r²SCAN+SOC predicts that W$_{2}$TiSiC$_{4}$ in P3m1 has a mean density of states in a window of roughly ±0.2 eV centred on E$_{F}$ of 0.426 states/eV per atom.

HSE06+D3(BJ) predicts that a freestanding sheet of GeP (germanium monophosphide) in P$\bar{3}$m1 (N = 4 layers) (remark: doubtful) has a workfunction of 4.5 eV.